Computed values

compound & space group & system & functional & remark & result \\
\hline
Na3Al(HPO4)(PO4)(OH) & C2/m, no. 12 & free carriers (electrons) & r²SCAN with spin–orbit coupling & - & Seebeck coefficient at 300 K (doping 1e+18 per cm³) -411 μV/K; Seebeck coefficient at 300 K (doping 1e+19 per cm³) -220 μV/K; Seebeck coefficient at 300 K (doping 1e+20 per cm³) -72 μV/K \\
Y2ScN3 & P-3m1, no. 164 & free carriers (electrons) & HSE06 with spin–orbit coupling & - & Seebeck coefficient at 300 K (doping 1e+18 per cm³) -446 μV/K; Seebeck coefficient at 300 K (doping 1e+19 per cm³) -252 μV/K; Seebeck coefficient at 300 K (doping 1e+20 per cm³) -92 μV/K; Seebeck coefficient at 300 K (doping 1e+21 per cm³) -23 μV/K \\
MgCd3S4 & P-43m, no. 215 & free carriers (electrons) & r²SCAN with spin–orbit coupling & - & Seebeck coefficient at 300 K (doping 1e+18 per cm³) -290 μV/K; Seebeck coefficient at 300 K (doping 1e+19 per cm³) -119 μV/K; Seebeck coefficient at 300 K (doping 1e+20 per cm³) -32 μV/K \\
W2MoS6 & P3m1, no. 156 & free carriers (electrons) & HSE06 with spin–orbit coupling & - & Seebeck coefficient at 300 K (doping 1e+18 per cm³) -491 μV/K; Seebeck coefficient at 300 K (doping 1e+19 per cm³) -294 μV/K; Seebeck coefficient at 300 K (doping 1e+20 per cm³) -109 μV/K; Seebeck coefficient at 300 K (doping 1e+21 per cm³) -57 μV/K \\
Cu2AlBSe4 & I-4, no. 82 & p-type carriers & HSE06 with spin–orbit coupling & - & Seebeck coefficient at 300 K (doping 1e+18 per cm³) 471 μV/K; Seebeck coefficient at 300 K (doping 1e+19 per cm³) 282 μV/K; Seebeck coefficient at 300 K (doping 1e+20 per cm³) 140 μV/K; Seebeck coefficient at 300 K (doping 1e+21 per cm³) 63 μV/K \\
double perovskite calcium magnesium tungstate & - & p-type carriers & HSE06 with spin–orbit coupling & The holes are so heavy that they may hop rather than move in bands, which the calculation assumes & Seebeck coefficient at 300 K (doping 1e+18 per cm³) 775 μV/K; Seebeck coefficient at 300 K (doping 1e+19 per cm³) 576 μV/K; Seebeck coefficient at 300 K (doping 1e+20 per cm³) 380 μV/K; Seebeck coefficient at 300 K (doping 1e+21 per cm³) 195 μV/K \\
potassium hexanitroruthenate(II) (K4Ru(NO2)6) & R-3, no. 148 & p-type carriers & HSE06 with spin–orbit coupling & The holes are so heavy that they may hop rather than move in bands, which the calculation assumes & Seebeck coefficient at 300 K (doping 1e+18 per cm³) 728 μV/K; Seebeck coefficient at 300 K (doping 1e+19 per cm³) 529 μV/K; Seebeck coefficient at 300 K (doping 1e+20 per cm³) 330 μV/K; Seebeck coefficient at 300 K (doping 1e+21 per cm³) 119 μV/K \\
Ba3Sr3As4P2 & P-62m, no. 189 & p-type carriers & r²SCAN with spin–orbit coupling & The undoped crystal's own electrons and holes change the coefficient by 10 μV/K or more up to 10¹⁸ per cm³ at 600 K and up to 10¹⁹ at 900 K, and the second set's often at heavier doping and lower temperature too. Those values, of which some even have their sign reversed, hang on the gap, and on giving electrons and holes the same relaxation time. r2SCAN usually makes a gap too narrow. HSE06 gives these bands a gap of 0.87 eV & Seebeck coefficient at 300 K (doping 1e+18 per cm³) 456 μV/K; Seebeck coefficient at 300 K (doping 1e+19 per cm³) 264 μV/K; Seebeck coefficient at 300 K (doping 1e+20 per cm³) 109 μV/K; Seebeck coefficient at 300 K (doping 1e+21 per cm³) 39 μV/K \\
Ba2Cu3P4 & Ibam & electrons & HSE06 with spin–orbit coupling & - & Seebeck coefficient at 300 K (doping 1e+18 per cm³) -2 μV/K; Seebeck coefficient at 300 K (doping 1e+19 per cm³) -2 μV/K; Seebeck coefficient at 300 K (doping 1e+20 per cm³) -1 μV/K; Seebeck coefficient at 300 K (doping 1e+21 per cm³) 6 μV/K \\
Bi4V2O11 & Cm & electrons & r²SCAN with spin–orbit coupling & - & Seebeck coefficient at 300 K (doping 1e+18 per cm³) -496 μV/K; Seebeck coefficient at 300 K (doping 1e+19 per cm³) -301 μV/K; Seebeck coefficient at 300 K (doping 1e+20 per cm³) -132 μV/K; Seebeck coefficient at 300 K (doping 1e+21 per cm³) -54 μV/K \\
cadmium sulfide (CdS) & R3m, no. 160 & p-type carriers & r²SCAN with spin–orbit coupling & - & Seebeck coefficient at 300 K (doping 1e+18 per cm³) 576 μV/K; Seebeck coefficient at 300 K (doping 1e+19 per cm³) 379 μV/K; Seebeck coefficient at 300 K (doping 1e+20 per cm³) 195 μV/K; Seebeck coefficient at 300 K (doping 1e+21 per cm³) 63 μV/K \\
sodium calcium pyrophosphate (Na2CaP2O7) & P-1, no. 2 & free carriers (electrons) & r²SCAN with spin–orbit coupling & - & Seebeck coefficient at 300 K (doping 1e+18 per cm³) -412 μV/K; Seebeck coefficient at 300 K (doping 1e+19 per cm³) -221 μV/K; Seebeck coefficient at 300 K (doping 1e+20 per cm³) -72 μV/K \\